| Crystal | Space group | Case | Method | Remark | Result | expt. |
|---|---|---|---|---|---|---|
| TiNBr | R-3m | +1.5% biaxial strain in the (0001) plane | rev-vdW-DF2 | - | calculated minimum direct energy gap 1.207 eV | - |
| Ba10N4SeS3 | P1 | - | PBEsol | - | speed of sound (shear waves, polycrystal) 1.623 km/s; θ_D from elastic constants 175.0 K | - |
| RbGdSeS | P2/m | - | LDA | - | maximum site-projected spin moment 6.907 μB | - |
| Ag2MgGeSe3Te | Cm, monoclinic | - | PBEsol | - | volume 26.6 A^3/atom | - |
| ordered Si0.5Ge0.5 | P63mc, hexagonal | - | HSE06 | - | θ_D from elastic constants 476.9 K | - |
| Mo3Pt5 | Pmm2 | +3.6% uniaxial strain along [100] | HISS | - | N(E) within ~0.2 eV of E_F 0.570 states/eV per atom | - |
| HgSnBi2 | Fm-3m, cubic | - | PET-OMAD-S (machine-learned potential) | - | C11 43.79 GPa; C12 61.56 GPa; C44 9.97 GPa | - |
| C2H8N4O3 | P21/c | at 1 GPa | optB86b-vdW | - | m_e* 2.40 m_0 | - |
| C4H6 | C2/m, monoclinic | -0.75% biaxial strain in the (001) plane | HISS | - | calculated energy band gap 6.63 eV | - |
| In2SSeTe | Pm | - | MVS | - | directionally averaged hole effective mass (harmonic mean) 0.518 m_0 | - |
| MoZn6 | Fm-3m, cubic | - | vdW-DF-cx | - | N(E) within ~0.2 eV of E_F 0.718 states/eV per atom; shear modulus (VRH average) 51.47 GPa; E_VRH 134.1 GPa; C11 150.5 GPa; C12 94.41 GPa; C44 77.26 GPa | - |
| ordered Y3Sc0.5In0.5N4 | P2/m, monoclinic | +1.6% uniaxial strain along [100] | PBEsol | - | directionally averaged hole effective mass (harmonic mean) 0.428 m_0; E(ε) − E(0) 2.951 meV/atom; σ (uniaxial, tension positive) 4.374 GPa | - |
| HgO | P63mc, hexagonal | - | rev-vdW-DF2 | doubtful | density ρ 10.07 g/cc | HgO (montroydite, Pnma): density = 11.1 g/cm³ |
| Ta5Mn4Ir | P4/mmm, tetragonal | -1.2% uniaxial strain along [110] | r2SCAN | - | volume 14.5 A^3/atom | - |
| Hf4FeZn3 | P4/mmm, tetragonal | spins alternating (001) planes | HSE06 | - | calculated energy band gap 0.00 eV | - |
| Ba2ZnO3 | Immm | - | HSE06 | - | a-axis length 3.724 Å; lattice parameter b 4.269 Å; lattice parameter c 13.24 Å; density ρ 6.122 g/cc; average nearest-neighbor distance 2.242 Å; shortest bond length from Ba to its first coordination sphere 2.696 Å | - |
| ordered Cd0.125Hg0.375Mg0.5S0.25Se0.75 | Cm, monoclinic | -2% uniaxial strain along [010] | PET-MAD-S 1.6 (machine-learned potential) | - | E(ε) − E(0) 1.534 meV/atom; σ (uniaxial, tension positive) -0.898 GPa | - |
| HfPtVS6 | P312, trigonal | - | r2SCAN+D3(BJ) | - | a-axis length 5.953 Å; lattice parameter c 5.828 Å; density ρ 5.728 g/cc; average nearest-neighbor distance 2.401 Å | - |
| wurtzite AlN | P63mc, hexagonal | +3% shear strain between [1-100] and [11-20] | HSEsol | - | calculated minimum direct energy gap 5.568 eV | unstrained AlN (P63mc): band gap = 6.28 eV |
| Fe4CoPd3 | P4/mmm, tetragonal | - | HSE06 | - | magnetic moment per atom 2.00 μ_B/atom | - |
| 2H-LiTaS2 | P63/mmc | -0.5% uniaxial strain along [1-100] | r2SCAN | - | a-axis length 3.336 Å; lattice parameter c 12.91 Å; density ρ 6.705 g/cc; average nearest-neighbor distance 2.500 Å; shortest bond length from S to its first coordination sphere 2.488 Å; maximum first-shell S–neighbour separation r_max 2.542 Å | - |
| Co3Ni3Cu | Cm, monoclinic | - | r2SCAN | - | ΔH_f 0.04 eV per atom | - |
| BaPtO3 | P6322, hexagonal | - | LDA | doubtful | m_e* 1.71 m_0 | - |
| Ca2NbBiO6 | R3 | - | r2SCAN | - | ΔH_f -2.76 eV per atom | - |